Q: What does DFT (r2SCAN) give for BaMn₃Ge₂ (space group No. 194)?
A: The average net Bader charge per Ba atom is 1.23 e, the average net Bader charge per Mn atom is 0.41 e and the average net Bader charge per Ge atom is -1.23 e.

Task: estimate the r2SCAN+rVV10 result for Cs2PdH4 (space group P42/mnm).
Answer: average net Bader charge per Cs atom 0.80 e, average net Bader charge per Pd atom -0.08 e and average net Bader charge per H atom -0.38 e

Q: What does DFT (r2SCAN) give for NbO₂F (space group No. 9)?
A: The average net Bader charge per Nb atom is 2.96 e, the average net Bader charge per O atom is -1.10 e and the average net Bader charge per F atom is -0.75 e.

Task: estimate the DFT (r2SCAN) result for La₂YCo₂B₂N₃ (space group No. 139).
Answer: average net Bader charge per La atom 1.73 e, average net Bader charge per Y atom 1.98 e, average net Bader charge per Co atom -0.15 e, average net Bader charge per B atom 0.39 e and average net Bader charge per N atom -1.97 e

Task: estimate the r2SCAN+rVV10 result for Ca₃Mg₂Sb₄ (space group No. 12).
Answer: average net Bader charge per Ca atom 1.42 e, average net Bader charge per Mg atom 1.53 e and average net Bader charge per Sb atom -1.83 e

Q: What does r2SCAN+rVV10 give for C10H10Br4Cl2N2O2U (space group P-1)?
A: The average net Bader charge per N atom is -1.34 e, the average net Bader charge per H atom is 0.22 e, the average net Bader charge per U atom is 2.77 e, the average net Bader charge per C atom is 0.24 e, the average net Bader charge per O atom is -0.94 e and the average net Bader charge per Br atom is -0.63 e.

Q: What does DFT (r2SCAN) give for ThAu2Hg (space group Fm-3m)?
A: The average net Bader charge per Th atom is 2.01 e, the average net Bader charge per Au atom is -0.89 e and the average net Bader charge per Hg atom is -0.22 e.

Task: estimate the r2SCAN+rVV10 result for C5H5NO3SZn (space group P21/c).
Answer: average net Bader charge per N atom -1.36 e, average net Bader charge per H atom 0.11 e, average net Bader charge per Zn atom 1.35 e, average net Bader charge per C atom 0.18 e, average net Bader charge per O atom -1.36 e and average net Bader charge per S atom 2.62 e

Task: estimate the r2SCAN+rVV10 result for VTeSe₄ (space group No. 2).
Answer: average net Bader charge per V atom 1.38 e, average net Bader charge per Te atom 0.01 e and average net Bader charge per Se atom -0.35 e

Task: estimate the DFT (r2SCAN) result for Pd8SnSi2 (space group C2/m).
Answer: average net Bader charge per Pd atom -0.33 e, average net Bader charge per Sn atom 0.74 e and average net Bader charge per Si atom 0.94 e

Q: What does DFT (r2SCAN) give for ScZrCu₄Al₂ (space group No. 123)?
A: The average net Bader charge per Sc atom is 1.49 e, the average net Bader charge per Zr atom is 1.46 e, the average net Bader charge per Cu atom is -1.16 e and the average net Bader charge per Al atom is 0.84 e.

Task: estimate the r2SCAN+rVV10 result for BaTeS2 (space group Imm2).
Answer: average net Bader charge per Ba atom 1.48 e, average net Bader charge per Te atom 0.35 e and average net Bader charge per S atom -0.92 e

Q: What does DFT (r2SCAN) give for La₄PdGe₂ (space group No. 122)?
A: The average net Bader charge per La atom is 1.34 e, the average net Bader charge per Pd atom is -1.67 e and the average net Bader charge per Ge atom is -1.85 e.

Q: What does DFT (r2SCAN) give for NdMoReO₈ (space group No. 14)?
A: The average net Bader charge per Nd atom is 2.38 e, the average net Bader charge per Mo atom is 2.75 e, the average net Bader charge per Re atom is 2.98 e and the average net Bader charge per O atom is -1.01 e.

Task: estimate the DFT (r2SCAN) result for Ba₆Sr₃Pt (space group No. 63).
Answer: average net Bader charge per Ba atom 0.50 e, average net Bader charge per Sr atom -0.26 e and average net Bader charge per Pt atom -2.16 e

Q: What does r2SCAN+U give for FeGa(BO3)2 (space group R-3)?
A: The average net Bader charge per Fe atom is 2.02 e, the average net Bader charge per Ga atom is 2.07 e, the average net Bader charge per B atom is 2.43 e and the average net Bader charge per O atom is -1.49 e.